| compound | symmetry | system | theory | remark | result |
|---|---|---|---|---|---|
| dehydroxylated pyrophyllite (Al₂Si₄O₁₁) | P1̄ | - | r2SCAN+D3(BJ) | - | hole conductivity effective mass (directional harmonic mean) 4.063 m_e |
| trigonal Pd₂MnO₆ | P3̄1m | sheet, 2 monolayers | r2SCAN+rVV10 | - | hole conductivity effective mass (directional harmonic mean) 3.548 m_e; largest single-site spin moment (m_max) 2.683 μB |
| InGa2BNP3 | P1 | - | PBEsol | - | hole conductivity effective mass (directional harmonic mean) 0.399 m_e; G_VRH 60.73 GPa; E_VRH 153.5 GPa; ω_max(Γ) of the simulation cell 825.8 cm⁻¹; excess enthalpy over a mechanical mixture of Cm Ga₃BNP₃ and Cm In₃BNP₃ 32.58 meV per atom; polycrystalline Poisson's ratio ν (Hill average) 0.264 |
| Bi2Sb2S3Te3 | P2/m | - | r2SCAN+D4 | doubtful: the gap is so narrow that the bands may be inverted | hole conductivity effective mass (directional harmonic mean) 0.212 m_e |
| monoclinic Pd₂Ca₂TeSeO₁₂ | C2 | - | EV93 | doubtful | hole conductivity effective mass (directional harmonic mean) 4.879 m_e |
| trigonal Rb₆Te₅Se | P31m | - | r2SCAN | - | hole conductivity effective mass (directional harmonic mean) 1.412 m_e |
| monoclinic GaS (gallium monosulfide) | C2/m | sheet, 1 ML | rVV10 | doubtful | hole conductivity effective mass (directional harmonic mean) 0.803 m_e |
| triclinic BiSb₇O₁₄ | P1 | - | r2SCAN | doubtful | hole conductivity effective mass (directional harmonic mean) 2.122 m_e |
| tetragonal CdRb₂F₄ | I4/mmm | - | LDA (VWN) | - | hole conductivity effective mass (directional harmonic mean) 0.996 m_e |
| orthorhombic AlInS₂Se | Cmc2₁ | - | rev-vdW-DF2 | - | hole conductivity effective mass (directional harmonic mean) 0.805 m_e |
| rhombohedral LaCaAsSe | R3m | - | LDA | - | hole conductivity effective mass (directional harmonic mean) 0.569 m_e |
| MgCdZn2Si2O8 | Pm | - | r2SCAN | - | hole conductivity effective mass (directional harmonic mean) 1.858 m_e; excess enthalpy over a mechanical mixture of P2/m CdZnSiO₄ and P2/m MgZnSiO₄ 9.474 meV per atom |
| In2F3 | C2/m | - | r2SCAN | - | hole conductivity effective mass (directional harmonic mean) 0.776 m_e |
| orthorhombic ScSeCl | Pmmn | sheet, 1 ML | r2SCAN | - | hole conductivity effective mass (directional harmonic mean) 0.368 m_e |
| rhombohedral Ir₄Sb₄TeS₃ | R3 | - | PBEsol | - | hole conductivity effective mass (directional harmonic mean) 0.414 m_e; excess enthalpy over a mechanical mixture of P213 IrSbTe and P213 IrSbS 53.84 meV per atom |
| monoclinic Mo₂SeTe₃ | P2/m | - | WC | - | hole conductivity effective mass (directional harmonic mean) 1.942 m_e |
| LiMnCl3 | R-3 | - | r2SCAN+rVV10 | doubtful | hole conductivity effective mass (directional harmonic mean) 2.425 m_e |
| monoclinic VNbLu₂O₈ | C2 | - | r2SCAN | doubtful | hole conductivity effective mass (directional harmonic mean) 2.142 m_e |
| monoclinic MoW₂SeS₃Te₂ | Cm | - | r2SCAN+D3(BJ) | - | hole conductivity effective mass (directional harmonic mean) 0.863 m_e; excess enthalpy over a mechanical mixture of Cm W₂MoS₄Te₂ and Cm W₂MoSe₄Te₂ -6.577 meV per atom |
| triclinic ZnCu₂SiTe₂Se₂ | P1 | - | PBEsol | doubtful: the gap is so narrow that the bands may be inverted | hole conductivity effective mass (directional harmonic mean) 0.179 m_e |
| monoclinic Na₅H₄F | C2/m | - | r2SCAN+D3(BJ)-ATM | - | hole conductivity effective mass (directional harmonic mean) 1.752 m_e |
| K2Ba2Hg2BiSb | P-4m2 | - | PBEsol | - | hole conductivity effective mass (directional harmonic mean) 0.277 m_e; excess enthalpy over a mechanical mixture of F4̄3m KBaHgBi and F4̄3m KBaHgSb 0.101 meV per atom |
| tetragonal TlCdZnAgS₄ | I4̄ | - | HSE06 | - | hole conductivity effective mass (directional harmonic mean) 0.343 m_e; excess enthalpy over a mechanical mixture of I4̄2m AgCd₂TlS₄ and I4̄2m AgZn₂TlS₄ -1.585 meV per atom |
| monoclinic AsSe₂ | C2/m | - | r2SCAN+D3(BJ) | - | hole conductivity effective mass (directional harmonic mean) 0.206 m_e |